Computed values

Cr (110) bonded to ZnTiO3 (0001) (ilmenite structure) by r²SCAN+rVV10 => metal–substrate distance 1.85 Å
Ni (001) bonded to MgSiN2 (010) (β-NaFeO2 structure) by r²SCAN+rVV10 => metal–substrate distance 1.66 Å
Mo (110) bonded to LaInO3 (100) (orthorhombic perovskite structure) by r²SCAN+rVV10 => metal–substrate distance 1.28 Å
Fe (110) bonded to La-terminated La2SiO5 (010) (X1 oxyorthosilicate structure) by r²SCAN+rVV10 => metal–substrate distance 1.79 Å
W (110) bonded to NaF (110) (rock salt structure) by r²SCAN+rVV10 => metal–substrate distance 2.36 Å
Pd(001) on SrO(110) (rock salt structure) by r²SCAN+rVV10 => metal–substrate distance 2.28 Å
Pd (001) bonded to SiO2 (101) (α-cristobalite structure) by r²SCAN+rVV10 => metal–substrate distance 2.27 Å
Al3Sc (111) bonded to HfC (110) (rock salt structure) by r²SCAN+rVV10 => metal–substrate distance 2.08 Å
Pt (001) bonded to PtSi (011) (MnP structure) by r²SCAN+rVV10 => metal–substrate distance 1.37 Å
CuAu (101) bonded to MgSiN2 (100) (β-NaFeO2 structure) by r²SCAN+rVV10 => metal–substrate distance 2.15 Å
Pd(111) on ZrO2(111) (baddeleyite structure) by r²SCAN+rVV10 => metal–substrate distance 1.75 Å
TiAl(101) on ZrO2-ended BaZrO3(001) (cubic perovskite structure) by r²SCAN+rVV10 => metal–substrate distance 1.55 Å